DFT results

At the r2SCAN+rVV10 level, Mn at the coincidence interface of Ir(111) with two sheets of graphene (one solute atom per 0.83 nm², matched at 13:16 surface cells, rotated by 13.9°, graphene strained by -0.5% and -0.5%) (remark: not checked against measurements; an idealized interface, with no sites tried inside the graphene) shows a free-surface segregation energy from a substitutional site in bulk Ir (negative if bound) (solute on the graphene fracture surface) of 3.87 eV. According to r2SCAN meta-GGA, titanium at the coincidence-lattice interface between the (111) face of Ir and the (001) face of TiN (one impurity atom per 1.02 nm², near-coincidence match of 16:11 surface cells, in-plane rotation 4.3°, misfit accommodated by straining TiN 3.6% and 0.3%) (remark: not checked against measurements; an idealized interface, with no sites tried inside the TiN) has a surface segregation energy E_seg^surf relative to substitution in bulk Ir, solute on the TiN fracture surface (negative if bound) of 4.80 eV.